First-principles data

r2SCAN-D4//ωB97X-D3(BJ) gives the reactant complex of the gas-phase ligand exchange Ti(N(CH3)2)2Cl2 + Al(CH3)3 → Ti(N(CH3)2)(CH3)Cl2 + Al(N(CH3)2)(CH3)2 (S = 0) (remark: not checked against measurements) a relative enthalpy ΔH at 298 K (isolated reactants taken as zero) of -70.3 kJ mol⁻¹.

ωB97M-V//ωB97X-D3(BJ) gives the reactant complex of the gas-phase ligand exchange MoHCp(CO)3 + AlCl3 → MoCpCl(CO)3 + AlHCl2 (S = 0) (remark: not checked against measurements) a relative enthalpy ΔH at 298 K (isolated reactants taken as zero) of -75.3 kJ mol⁻¹.

PW6B95-D3(BJ)//ωB97X-D3(BJ) gives the reactant complex of the gas-phase ligand exchange Al(CH3)2Cl + Si(CH3)3(N(CH3)2) → Al(N(CH3)2)(CH3)Cl + Si(CH3)4 (S = 0) (remark: not checked against measurements) a relative enthalpy ΔH at 298 K (isolated reactants taken as zero) of -120.0 kJ mol⁻¹.

PBE0-D3(BJ)//ωB97X-D3(BJ) gives the reactant complex of the gas-phase oxidative addition Ir(hfac)(CO) + SiH2Cl2 → IrH(SiHCl2)(hfac)(CO) (singlet; hfac: hexafluoroacetylacetonate) (remark: not checked against measurements) a relative enthalpy ΔH at 298 K (isolated reactants taken as zero) of -134.5 kJ mol⁻¹.

PBE0-D3(BJ)//ωB97X-D3(BJ) predicts that the product complex of the gas-phase silylation Rh(acac)(cod) + SiHCl3 → Rh(SiCl3)(cod) + Hacac (singlet; Hacac: acetylacetone (enol), acac: acetylacetonate, cod: 1,5-cyclooctadiene) (remark: not checked against measurements) has a relative enthalpy ΔH at 298 K (isolated reactants taken as zero) of -24.3 kJ mol⁻¹.

ωB97M-V//ωB97X-D3(BJ) predicts that the reactant complex of the gas-phase ligand exchange Sn(N(CH3)2)4 + AlCl3 → Sn(N(CH3)2)3Cl + Al(N(CH3)2)Cl2 (S = 0) (remark: not checked against measurements) has a relative enthalpy ΔH at 298 K (isolated reactants taken as zero) of -191.5 kJ mol⁻¹.

ωB97M-V//ωB97X-D3(BJ) predicts that the reactant complex of the gas-phase oxidative addition RhCl3 + Cl2 → RhCl5 (singlet) (remark: not checked against measurements; a ground state's spin is unsure) has a relative enthalpy ΔH at 298 K (isolated reactants taken as zero) of -41.5 kJ mol⁻¹.

PW6B95-D3(BJ)//ωB97X-D3(BJ) predicts that the encounter complex in the gas-phase protolytic reaction of Al(C2H5)2(NH2) with NH3 yielding Al(C2H5)(NH2)2 and C2H6 (S = 0) (remark: not checked against measurements) has a relative enthalpy ΔH at 298 K (isolated reactants taken as zero) of -81.6 kJ mol⁻¹.

PBE0-D3(BJ)//ωB97X-D3(BJ) predicts that the reactant complex of the gas-phase protolysis In(CH3)2(OH) + H2O → In(CH3)(OH)2 + CH4 (singlet) (remark: not checked against measurements) has a relative enthalpy ΔH at 298 K (isolated reactants taken as zero) of -58.0 kJ mol⁻¹.

PW6B95-D3(BJ)//ωB97X-D3(BJ) gives the reactant complex of the gas-phase abstraction MoHCp(CO)3 + O → MoCp(CO)3 + OH (spin multiplicity 3) (remark: not checked against measurements) a relative enthalpy ΔH at 298 K (isolated reactants taken as zero) of -115.5 kJ mol⁻¹.

PBE0-D3(BJ)//ωB97X-D3(BJ) gives the product complex of the gas-phase abstraction Ti(N(CH3)2)2Cl2 + O → Ti(CH3NCH2)(N(CH3)2)Cl2 + OH (spin multiplicity 3) (remark: not checked against measurements) a relative enthalpy ΔH at 298 K (isolated reactants taken as zero) of -345.4 kJ mol⁻¹.

r2SCAN-D4//ωB97X-D3(BJ) gives the reactant complex of the gas-phase abstraction Ir(Me-amd)(CO)2 + H → Ir(CH3NC(CH3)NCH2)(CO)2 + H2 (doublet; Me-amd: N,N'-dimethylacetamidinate) (remark: not checked against measurements) a relative enthalpy ΔH at 298 K (isolated reactants taken as zero) of -148.3 kJ mol⁻¹.